Computed values

Calculations on Fe3Rh13 in No. 38 with r²SCAN yield a largest sphere-integrated spin magnetic moment of 3.32 μB.

With r2SCAN+rVV10, we obtain for C7H9CuIN in No. 15 a density of states effective mass for electrons of 2.2 m_e, a CB effective density of states at room temperature of 8.3e+19 cm⁻³, an energy difference between the first and second conduction bands of 0.16 eV, an effective mass of a hole (m*h) of 3.9 m_e, a hole DOS effective mass of 5.9 m_e and an effective density of states in the valence band at room temperature of 3.6e+20 cm⁻³.

With r²SCAN, we obtain for MnRhZn2 in Fm-3m a C11 of 168 GPa, a C12 of 135 GPa and a C44 of 117 GPa.

With r2SCAN+rVV10, we obtain for La3P2S in No. 164 an occupation n_5d per La atom of 2.0, an occupation n_4f per La atom of 0.2, an occupied La 4f band centre relative to EF of -2.36 eV, an occupation n_3p per P atom of 3.8, an occupied P 3p band centre relative to EF of -2.42 eV and an occupation n_3p per S atom of 4.6.